Within r²SCAN, InRh₂Li₆ (space group R3̄m) is found to have an E_form of -0.19 eV per atom.
Within AFQMC on cohesion (with the RPA's size correction), Ag2MgSiTe4 (space group I-42m) is found to have an AFQMC cohesive energy of 3.038 eV per atom and a fraction of the cohesive energy due to electron correlation of 49 %.
Within r2SCAN+rVV10, stannite Cu2CdSiTe4 (space group I-42m) is found to have a net spin moment of 0.00 μB/atom.
Within r²SCAN, CsB₆ (space group Pm3̄m) is found to have a computed energy gap of 0.00 eV.
Within r²SCAN, C14 Ni₃Ti₂Si is found to have a net spin moment of 0.27 μB/atom.
beta-AlGaO₃ was studied in r²SCAN, where its E_form equals -2.70 eV per atom.
Within r²SCAN, Al₁₆Fe₇Ti₆ (space group Fm3̄m) is found to have a largest atomic magnetic moment of 2.12 μB, a μ0M of 0.09 T, a spin polarization ratio at the Fermi energy (absolute value) of 4 % and a lowest energy among non-FM spin configurations, referenced to FM of -84 meV per magnetic atom.
Within r²SCAN, the (211) facet of ZrCa₆S₈ (space group Fm3̄m) is found to have a surface energy γ of 0.96 J/m^2.
Within optB86b-vdW, Ta₂Te₃ (space group C2/m) is found to have an E_form of -0.34 eV per atom.
Within r²SCAN, Cd2Ge2AsP3 (space group C2) is found to have a rigidity modulus of 37 GPa and an elastic modulus (E) of 94 GPa.
Within r²SCAN, NbVGaC (space group P-3m1) is found to have a net spin moment of 0.00 μB/atom.
The (110) facet of Al₃Mn (space group P4₂/mnm) was studied in r²SCAN, where its surface energy γ equals 1.56 J/m^2.